SrRhNi (Imma, No. 74)
functional: DFT-HSE06
minimum optical phonon frequency ω_min at the Γ point (imaginary modes negative): 96.20 cm-1

W2Se3Te (P3m1), -1.5% biaxial strain in the (0001) plane
functional: r²SCAN+rVV10
minimum optical phonon frequency ω_min at the Γ point (imaginary modes negative): 22.02 cm-1

NaSnGaF6 (P312)
functional: DFT-PBEsol
minimum optical phonon frequency ω_min at the Γ point (imaginary modes negative): 38.61 cm-1
one-third of the trace of the high-frequency dielectric tensor: 2.727
long-wavelength index of refraction (isotropic average): 1.651
birefringence n∥ − n⊥ relative to the optic axis: 0.014

GeSi5C5Sn (P3m1), at 5 GPa
functional: PET-MAD-S 1.6 (machine-learned potential)
minimum optical phonon frequency ω_min at the Γ point (imaginary modes negative): 79.05 cm-1

CuAuIn4 (P4/mmm)
functional: DFT-HSE06
minimum optical phonon frequency ω_min at the Γ point (imaginary modes negative): 66.28 cm-1

BiPS2I2 (Pm)
functional: rVV10
minimum optical phonon frequency ω_min at the Γ point (imaginary modes negative): -221.7 cm-1

Sn3SiGe4 (Cm, No. 8), under 1 GPa pressure
functional: DFT-PBEsol
minimum optical phonon frequency ω_min at the Γ point (imaginary modes negative): 27.99 cm-1

calcium orthostannate (Pbam, No. 55)
functional: DFT-r2SCAN
minimum optical phonon frequency ω_min at the Γ point (imaginary modes negative): 107.2 cm-1
one-third of the trace of the high-frequency dielectric tensor: 3.661
long-wavelength index of refraction (isotropic average): 1.913

MgSnAsSb (R3m, No. 160)
functional: PET-OMat-S (machine-learned potential)
minimum optical phonon frequency ω_min at the Γ point (imaginary modes negative): 43.70 cm-1
directionally averaged lattice thermal conductivity κL at 300 K: 8.667 W m-1 K-1
300 K lattice thermal conductivity (LTC) transverse to the c axis: 10.82 W m-1 K-1
κL,c(300 K): 4.349 W m-1 K-1
directionally averaged lattice thermal conductivity at 300 K without isotope scattering: 8.888 W m-1 K-1

In3Ga5P2As6 (R3m), +3.6% shear strain between [1-100] and [0001]
functional: DFT-r2SCAN
minimum optical phonon frequency ω_min at the Γ point (imaginary modes negative): 26.24 cm-1

K2HgSnSe4 (I-42m, No. 121), under 1 GPa pressure
functional: DFT-r2SCAN
minimum optical phonon frequency ω_min at the Γ point (imaginary modes negative): 36.44 cm-1
one-third of the trace of the high-frequency dielectric tensor: 5.956
long-wavelength index of refraction (isotropic average): 2.441
birefringence n∥ − n⊥ relative to the optic axis: 0.480

Ta2TiSi3C6 (P3m1, No. 156), sheared by +1.2% between the [0001] and [11-20] axes
functional: DFT-r2SCAN
minimum optical phonon frequency ω_min at the Γ point (imaginary modes negative): 51.09 cm-1

NbMoSi (P-62m)
functional: PET-OMAD-S (machine-learned potential)
minimum optical phonon frequency ω_min at the Γ point (imaginary modes negative): 109.9 cm-1

CuAu-ordered AgInSe2 (P-4m2)
functional: PET-MAD-S 1.6 (machine-learned potential)
minimum optical phonon frequency ω_min at the Γ point (imaginary modes negative): 33.80 cm-1

Ag8SF6 (R-3), +1.5% biaxial strain in the (10-10) plane
functional: DFT-PBEsol
minimum optical phonon frequency ω_min at the Γ point (imaginary modes negative): 29.51 cm-1

Mo2RhCo (Pmmm, No. 47), +3.6% [001] uniaxial strain
functional: DFT-r2SCAN
minimum optical phonon frequency ω_min at the Γ point (imaginary modes negative): 140.6 cm-1